- CuInTiTe3 in #11: r²SCAN+rVV10 reflectance (450 nm) 42 %, reflectance (550 nm) 46 %, reflectance (633 nm) 49 %, reflectance (650 nm) 49 %
- Pu5Ir3 in #140: r²SCAN reflectance (450 nm) 52 %, reflectance (550 nm) 56 %, reflectance (633 nm) 59 %, reflectance (650 nm) 59 %
- MgHf2Pt3 in #74: r²SCAN reflectance (450 nm) 32 %, reflectance (550 nm) 45 %, reflectance (633 nm) 55 %, reflectance (650 nm) 57 %
- Sr3BO5 in #140: r²SCAN reflectance (450 nm) 5 %, reflectance (550 nm) 3 %, reflectance (633 nm) 3 %, reflectance (650 nm) 3 %
- Zr6CoSe2 in P-62m: r²SCAN reflectance (450 nm) 52 %, reflectance (550 nm) 55 %, reflectance (633 nm) 59 %, reflectance (650 nm) 58 %
- ScHfGa3 in #63: r²SCAN reflectance (450 nm) 50 %, reflectance (550 nm) 49 %, reflectance (633 nm) 51 %, reflectance (650 nm) 52 %
- CaAu4Ga2Al in #166: r²SCAN reflectance (450 nm) 67 %, reflectance (550 nm) 69 %, reflectance (633 nm) 67 %, reflectance (650 nm) 68 %
- ZrNbPt4 in #12: r²SCAN reflectance (450 nm) 52 %, reflectance (550 nm) 49 %, reflectance (633 nm) 46 %, reflectance (650 nm) 46 %
- PdPtAuAl in #99: r²SCAN reflectance (450 nm) 48 %, reflectance (550 nm) 60 %, reflectance (633 nm) 67 %, reflectance (650 nm) 67 %
- YScW4 in F-43m: r²SCAN reflectance (450 nm) 60 %, reflectance (550 nm) 63 %, reflectance (633 nm) 57 %, reflectance (650 nm) 56 %
- Rh9Ir2Cu in #123: r²SCAN reflectance (450 nm) 75 %, reflectance (550 nm) 80 %, reflectance (633 nm) 81 %, reflectance (650 nm) 81 %
- Sc5Ru4Rh in P4/mmm: r²SCAN reflectance (450 nm) 38 %, reflectance (550 nm) 41 %, reflectance (633 nm) 34 %, reflectance (650 nm) 33 %
- 1T-MoS2 in P-3m1: r²SCAN+rVV10 reflectance (450 nm) 27 %, reflectance (550 nm) 35 %, reflectance (633 nm) 42 %, reflectance (650 nm) 43 %
- Pb2CdPtO6 in Cmmm: r²SCAN reflectance (450 nm) 21 %, reflectance (550 nm) 21 %, reflectance (633 nm) 22 %, reflectance (650 nm) 22 %
- Sr3Pd2Sn4 in #12: r²SCAN reflectance (450 nm) 52 %, reflectance (550 nm) 57 %, reflectance (633 nm) 58 %, reflectance (650 nm) 58 %
- Pd4Au3 in #71: r²SCAN reflectance (450 nm) 54 %, reflectance (550 nm) 60 %, reflectance (633 nm) 64 %, reflectance (650 nm) 65 %